Within r2SCAN, NiAuBi3 (C2/m) is found to have an absolute value of eQV_zz/h at the gold nucleus of 157 MHz and a highest Au NQR frequency of 80.6 MHz.